Computed values

crystal  case  theory  remark  initial-state Ga 1s core-level binding energy shift relative to the Ga average in the defect-free film [eV]  Ga 1s binding energy shift without final-state effects, relative to the same atom in the absence of the defect [eV]
a-In–Ga–Zn–O with cation ratio In:Ga:Zn = 1:4:1  Ga atom (bonded to 4 O; 3.90 Å from the defect) at an O vacancy (charge 0; the missing O was bonded to 3 Ga; nearest metals Ga at 1.4 Å, Ga at 1.7 Å, Ga at 2.0 Å, Ga at 3.3 Å and Ga at 3.7 Å)  r2SCAN  not checked against measurements; a learned potential made the glass; includes a lasting rearrangement of the glass; with the core hole its sign may differ  0.29  0.60
amorphous InGaO_x (In/Ga = 1/2)  Ga atom (bonded to 5 O; 2.39 Å from the defect) at interstitial H (charge +1; as a hydroxyl; nearest metals Ga at 2.4 Å, In at 2.6 Å, In at 2.7 Å, In at 2.9 Å and Ga at 3.1 Å)  r2SCAN  not checked against measurements; a learned potential made the glass; without the cell's charged background, about 0.2 eV higher per unit of positive charge; with the core hole its sign may differ  -0.04  0.17
amorphous InGaO_x (In/Ga = 1/5)  Ga atom (bonded to 4 O; 3.95 Å from the defect) at an O vacancy (charge +2; the missing O was bonded to 2 In and 2 Ga; nearest metals Ga at 1.7 Å, Ga at 2.2 Å, In at 2.5 Å, In at 2.9 Å and Ga at 3.1 Å)  r2SCAN  not checked against measurements; a learned potential made the glass; includes a lasting rearrangement of the glass; without the cell's charged background, about 0.2 eV higher per unit of positive charge; with the core hole its sign may differ  -0.02  -0.50
amorphous GaZnO_x (Ga/Zn = 1/1)  Ga atom (bonded to 5 O; to 4 O without the defect; 2.67 Å from the defect) at interstitial H (charge +1; as a hydroxyl; nearest metals Ga at 2.4 Å, Zn at 2.4 Å, Ga at 2.7 Å, Ga at 2.7 Å and Zn at 2.9 Å)  r2SCAN  not checked against measurements; a learned potential made the glass; includes a lasting rearrangement of the glass; without the cell's charged background, about 0.2 eV higher per unit of positive charge; with the core hole its sign may differ  0.21  0.17
amorphous InGaZnO4 of low density (5.53 g/cm³)  Ga atom (bonded to 4 O; 3.96 Å from the defect) at an O vacancy holding two H (charge 0; as two H on metals; the missing O was bonded to 3 In and 1 Ga; nearest metals Ga at 1.9 Å, In at 2.3 Å, In at 2.4 Å, In at 2.8 Å and Zn at 3.3 Å)  r2SCAN  not checked against measurements; a learned potential made the glass; includes a lasting rearrangement of the glass; with the core hole its sign may differ  -0.02  -0.02
amorphous GaZnO_x (Ga/Zn = 5/1)  Ga atom (neighbours O at 1.82, 1.86, 1.88 and 1.92 Å; nearest metal Zn at 2.94 Å; 3.13 Å from the defect) at interstitial H (charge +1; as a hydroxyl; nearest metals Ga at 2.4 Å, Zn at 2.6 Å, Ga at 2.6 Å, Zn at 3.1 Å and Ga at 3.1 Å)  r2SCAN  not checked against measurements; a learned potential made the glass; includes a lasting rearrangement of the glass; without the cell's charged background, about 0.2 eV higher per unit of positive charge; with the core hole its sign may differ  0.27  0.26
amorphous GaZnO_x (Ga/Zn = 2/1)  Ga atom (bonded to 4 O; 3.23 Å from the defect) at an O vacancy with one H 3.6 Å away (charge -1; as H on metal; the missing O was bonded to 2 Ga and 1 Zn; the metals nearest to the vacant site are Ga at 1.5 Å, Ga at 1.6 Å, Zn at 2.1 Å, Ga at 3.2 Å and Ga at 3.2 Å)  r2SCAN  not checked against measurements; a learned potential made the glass; metals trap two of the electrons; includes a lasting rearrangement of the glass; without the cell's charged background, about 0.2 eV higher per unit of positive charge; with the core hole its sign may differ  0.36  0.04
Ga$_{2}$O$_{3}$ (amorphous)  Ga atom (neighbours O at 1.85, 1.87, 2.00 and 2.30 Å; H at 1.58 Å; nearest metal Ga at 3.00 Å; 1.58 Å from the defect) at an O vacancy holding two H (charge 0; as two H on metals; the missing O was bonded to 3 Ga; nearest metals Ga at 1.8 Å, Ga at 1.9 Å, Ga at 2.0 Å, Ga at 2.8 Å and Ga at 3.2 Å)  r2SCAN  not checked against measurements; a learned potential made the glass; with the core hole its sign may differ  0.00  0.06
a-In–Ga–Zn–O with cation ratio In:Ga:Zn = 3:2:1  Ga atom (bonded to 4 O; 3.98 Å from the defect) at an O vacancy holding one H (charge +1; as H on metal; the missing O was bonded to 1 In, 1 Ga and 1 Zn; nearest metals Ga at 1.8 Å, In at 2.1 Å, Zn at 2.3 Å, Ga at 3.1 Å and In at 3.7 Å)  r2SCAN  not checked against measurements; a learned potential made the glass; without the cell's charged background, about 0.2 eV higher per unit of positive charge; with the core hole its sign may differ  -0.46  -0.08